Computed values

Q: What does HSE give for substitutional nitrogen on the oxygen site complexed with substitutional zinc on the indium site in bixbyite In2O3 (charge-state-specific ground-state geometry) (remark: not checked against measurements)?
A: The lowest principal value of the elastic dipole (positive if it expands the crystal) (charge +4, Fermi level at the valence band top) is 14.7 eV, the middle principal value of the elastic dipole (positive if it expands the crystal) (charge +4, Fermi level at the valence band top) is 18.1 eV and the highest principal value of the elastic dipole (positive if it expands the crystal) (charge +4, Fermi level at the valence band top) is 21.8 eV.

Q: What does HSE give for F on O's site next to Mg on Hf's site in HfO2 [Pca21] (in its lowest form at each charge) (remark: not checked against measurements)?
A: The lowest principal value of the elastic dipole (positive if it expands the crystal) (charge -3, Fermi level at the valence band top) is 1.8 eV, the middle principal value of the elastic dipole (positive if it expands the crystal) (charge -3, Fermi level at the valence band top) is 7.2 eV and the highest principal value of the elastic dipole (positive if it expands the crystal) (charge -3, Fermi level at the valence band top) is 19.9 eV.

Task: estimate the r²SCAN result for B on Si's site next to S on Si's site in diamond cubic Si [Fd-3m] (in its lowest form at each charge).
Answer: lowest principal value of the elastic dipole (positive if it expands the crystal) (charge 0) -11.9 eV, middle principal value of the elastic dipole (positive if it expands the crystal) (charge 0) -11.9 eV and highest principal value of the elastic dipole (positive if it expands the crystal) (charge 0) 1.0 eV

Task: estimate the HSE result for substitutional scandium on the silicon site complexed with fluorine at an interstitial site in 4H-SiC (charge-state-specific ground-state geometry) (remark: not checked against measurements).
Answer: lowest principal value of the elastic dipole (positive if it expands the crystal) (charge +1, Fermi level at the valence band top) 24.1 eV, middle principal value of the elastic dipole (positive if it expands the crystal) (charge +1, Fermi level at the valence band top) 24.9 eV and highest principal value of the elastic dipole (positive if it expands the crystal) (charge +1, Fermi level at the valence band top) 31.4 eV

Task: estimate the DD-r2SCAN result for Cu on Zn's site next to Na on Zn's site in wurtzite ZnO [P63mc] (in its lowest form at each charge) (remark: not checked against measurements).
Answer: lowest principal value of the elastic dipole (positive if it expands the crystal) (charge -1, Fermi level at the valence band top) 2.9 eV, middle principal value of the elastic dipole (positive if it expands the crystal) (charge -1, Fermi level at the valence band top) 4.7 eV and highest principal value of the elastic dipole (positive if it expands the crystal) (charge -1, Fermi level at the valence band top) 4.8 eV

Task: estimate the r²SCAN result for substitutional beryllium on the gallium site complexed with substitutional iron on the gallium site in β-Ga2O3 [#12] (charge-state-specific ground-state geometry) (remark: the supercell may bias an open shell's anisotropy; not checked against measurements).
Answer: lowest principal value of the elastic dipole (positive if it expands the crystal) (charge 0) -12.7 eV, middle principal value of the elastic dipole (positive if it expands the crystal) (charge 0) -7.2 eV and highest principal value of the elastic dipole (positive if it expands the crystal) (charge 0) -1.7 eV

Q: What does r²SCAN give for substitutional silicon on the yttrium site complexed with the oxygen self-interstitial in cubic Y2O3 (charge-state-specific ground-state geometry) (remark: not checked against measurements)?
A: The lowest principal value of the elastic dipole (positive if it expands the crystal) (charge +1, Fermi level at the valence band top) is -7.2 eV, the middle principal value of the elastic dipole (positive if it expands the crystal) (charge +1, Fermi level at the valence band top) is -3.4 eV and the highest principal value of the elastic dipole (positive if it expands the crystal) (charge +1, Fermi level at the valence band top) is 0.5 eV.

Task: estimate the DD-r2SCAN result for substitutional cadmium on the tin site in rutile SnO2 (charge-state-specific ground-state geometry) (remark: the supercell may bias an open shell's anisotropy; not checked against measurements).
Answer: lowest principal value of the elastic dipole (positive if it expands the crystal) (charge -1, Fermi level at the valence band top) 5.9 eV, middle principal value of the elastic dipole (positive if it expands the crystal) (charge -1, Fermi level at the valence band top) 8.8 eV and highest principal value of the elastic dipole (positive if it expands the crystal) (charge -1, Fermi level at the valence band top) 13.3 eV

Task: estimate the DD-r2SCAN result for substitutional nitrogen on the oxygen site complexed with substitutional tungsten on the hafnium site in ordered Hf0.5Zr0.5O2 [#7] (alloy with ordered site occupancies, energetically preferred defect structure taken separately for each charge) (remark: the supercell may bias an open shell's anisotropy; not checked against measurements).
Answer: lowest principal value of the elastic dipole (positive if it expands the crystal) (charge 0) -1.9 eV, middle principal value of the elastic dipole (positive if it expands the crystal) (charge 0) 1.3 eV and highest principal value of the elastic dipole (positive if it expands the crystal) (charge 0) 7.2 eV

Task: estimate the DD-r2SCAN result for substitutional niobium on the zirconium site complexed with an oxygen vacancy in monoclinic ZrO2 (charge-state-specific ground-state geometry) (remark: not checked against measurements).
Answer: lowest principal value of the elastic dipole (positive if it expands the crystal) (charge +1, Fermi level at the valence band top) -9.6 eV, middle principal value of the elastic dipole (positive if it expands the crystal) (charge +1, Fermi level at the valence band top) -8.2 eV and highest principal value of the elastic dipole (positive if it expands the crystal) (charge +1, Fermi level at the valence band top) -4.0 eV

Q: What does HSEsol give for substitutional magnesium on the gallium site complexed with an arsenic vacancy in GaAs (charge-state-specific ground-state geometry)?
A: The lowest principal value of the elastic dipole (positive if it expands the crystal) (charge -1, Fermi level at the valence band top) is -12.5 eV, the middle principal value of the elastic dipole (positive if it expands the crystal) (charge -1, Fermi level at the valence band top) is -10.8 eV and the highest principal value of the elastic dipole (positive if it expands the crystal) (charge -1, Fermi level at the valence band top) is -2.7 eV.

Task: estimate the r²SCAN result for Zr on Al's site next to interstitial H in α-Al2O3 [R-3c] (in its lowest form at each charge) (remark: the pair may not be bound; not checked against measurements).
Answer: lowest principal value of the elastic dipole (positive if it expands the crystal) (charge +2, Fermi level at the valence band top) 14.2 eV, middle principal value of the elastic dipole (positive if it expands the crystal) (charge +2, Fermi level at the valence band top) 22.3 eV and highest principal value of the elastic dipole (positive if it expands the crystal) (charge +2, Fermi level at the valence band top) 43.0 eV